r2SCAN+rVV10 predicts that Ti2ZrPb3O9 (Cmmm, no. 65) (at 4 GPa) has a calculated E_g (direct) of 2.449 eV. PBEsol predicts that ordered Hf0.6Ti0.4O2 (I4/mmm, no. 139) (on the lattice of Hf3Zr2O10) (remark: doubtful) has a directional harmonic mean hole mass ⟨1/m_h*⟩⁻¹ of 0.658 m_0. PBE+D3 gives ZB indium arsenide (-1% uniaxial strain along [001]) an E_strained − E_unstrained of 0.491 meV per atom and a longitudinal stress in uniaxial tension (+) or compression (−) of -0.371 GPa. PBE predicts that ordered Sn1.5Ge1.5N4 (C2, no. 5) (+1% uniaxial strain along [100], other dimensions held) (remark: doubtful) has a directional harmonic mean hole mass ⟨1/m_h*⟩⁻¹ of 1.573 m_0.